Calculated properties

| Compound | Symmetry | Case | Functional | Remark | Result |
|---|---|---|---|---|---|
| wurtzite AlN | P63mc | interstitial Mo, neutral | r2SCAN | - | minimum principal value of the onsite force-constant tensor Φ_ii of the molybdenum atom 29.0 eV/Å²; intermediate principal on-site spring constant k_mid of molybdenum 51.8 eV/Å²; largest eigenvalue of the on-site force-constant matrix of Mo 51.8 eV/Å² |
| hexagonal GaN | - | Mo substituting for Ga (MoGa), charge +1, 2 unpaired electrons | r2SCAN | - | minimum principal value of the onsite force-constant tensor Φ_ii of the molybdenum atom 18.6 eV/Å²; intermediate principal on-site spring constant k_mid of molybdenum 23.8 eV/Å²; largest eigenvalue of the on-site force-constant matrix of Mo 23.8 eV/Å² |
| alpha-Al2O3 | R-3c | Mo on Al's site, neutral, 3 unpaired electrons | HSE06 | - | minimum principal value of the onsite force-constant tensor Φ_ii of the molybdenum atom 31.9 eV/Å²; intermediate principal on-site spring constant k_mid of molybdenum 36.3 eV/Å²; largest eigenvalue of the on-site force-constant matrix of Mo 36.3 eV/Å² |
| zinc-blende BP | F-43m, cubic | Mo substituting for B (MoB), charge -1 | PBEsol | from a small supercell, whose images affect the defect strongly | Mo self-force constant (same in all directions) 27.9 eV/Å² |
| baddeleyite-type HfO2 | - | Mo substituting for Hf (MoHf), charge +2 | HSE06 | - | minimum principal value of the onsite force-constant tensor Φ_ii of the molybdenum atom 34.4 eV/Å²; intermediate principal on-site spring constant k_mid of molybdenum 36.7 eV/Å²; largest eigenvalue of the on-site force-constant matrix of Mo 38.8 eV/Å² |
| bixbyite In2O3 | Ia-3, cubic | Mo substituting for In (MoIn), C2-symmetric In site, charge +3 | r2SCAN | - | minimum principal value of the onsite force-constant tensor Φ_ii of the molybdenum atom 32.1 eV/Å²; intermediate principal on-site spring constant k_mid of molybdenum 37.0 eV/Å²; largest eigenvalue of the on-site force-constant matrix of Mo 44.1 eV/Å² |
| diamond cubic Si | Fd-3m, cubic | Mo interstitial (Mo_i), neutral | PBEsol | from a small supercell, whose images affect the defect strongly | Mo self-force constant (same in all directions) 15.1 eV/Å² |
| 4H-SiC | - | Mo substituting for C (MoC), 4H polytype, hexagonal (h) C site, charge +2, Mo relaxed off the site, like an interstitial beside a vacancy | HSE06 | from a small supercell, whose images affect the defect strongly | minimum principal value of the onsite force-constant tensor Φ_ii of the molybdenum atom 21.4 eV/Å²; intermediate principal on-site spring constant k_mid of molybdenum 40.4 eV/Å²; largest eigenvalue of the on-site force-constant matrix of Mo 40.8 eV/Å² |